Y3Ru2Au (space group P4/mmm), (110) surface, 9.6 Å film; HSE06; calculated E_gap 0.00 eV
Ba2Cu3O5 (space group Immm), (010) surface, 7.9 Å film; HISS; calculated E_gap 0.00 eV
W2ReS4Se2 (space group Cm), sheet, 2 layers; HSE06+D3(BJ); calculated E_gap 0.00 eV
Sc3As2S(010) (space group #71), 10.7 Å film; HSE03; calculated E_gap 0.00 eV
YAl (space group Cmcm), (001) surface, 6.6 Å film; r2SCAN; calculated E_gap 0.00 eV
CaAlGeO4F (space group #15); PBE0; calculated E_gap 6.92 eV
SrCaAu2Sn2(11-20) (space group #164), 7.2 Å film; HSE06; calculated E_gap 0.00 eV
CaPt2Ga2(100) (space group #139), 4.1 Å film; HSEsol; calculated E_gap 0.00 eV
SrHfO3 (space group #63); HSE06; calculated E_gap 4.94 eV [experiment: SrHfO3 (cubic perovskite, Pm-3m): band gap 6.1 eV]
PtAg(10-11) (space group #166), 9.6 Å film; HSE06; calculated E_gap 0.00 eV
Co2VSi2 (space group #139); HSE06; calculated E_gap 0.00 eV
Mg2ScSn3, (100) film, about 9 Å thick ({110} on the underlying tetragonal axes), with Zn for the outermost Mg; r2SCAN; calculated E_gap 0.00 eV
TaSi2C3 (space group Cmc21); HSE12s; calculated E_gap 0.00 eV
Mo2S2SeTe (space group Cm), sheet, 1 layer; r²SCAN+D3(BJ); calculated E_gap 1.47 eV
In2FeCo9N3 (space group #164); PBEsol; calculated E_gap 0.00 eV
SrCaAuAg(110) (space group #216), 7.9 Å film; HSE06; calculated E_gap 0.00 eV
LuPo (space group #225); r²SCAN-L; calculated E_gap 0.00 eV
Pt2Ag3(101) (space group #139), 5.5 Å film; PBEsol; calculated E_gap 0.00 eV
AlP3, (10-11) film, about 10 Å thick, with In for the outermost Al; HSE06; calculated E_gap 0.68 eV
SrAsP2 (space group #2); OFR2; calculated E_gap 0.52 eV
BeZn4S5(11-20) (space group #160), 3.7 Å film; r2SCAN; calculated E_gap 3.65 eV
CsKZn2As2(11-20) (space group #164), 10.5 Å film; r2SCAN; calculated E_gap 1.29 eV
Ba3Pd4Zn4(100) (space group #217), 7.9 Å film; HSE06; calculated E_gap 0.00 eV
Ba4Zn3F14 (space group P-62m); B3PW91; calculated E_gap 7.55 eV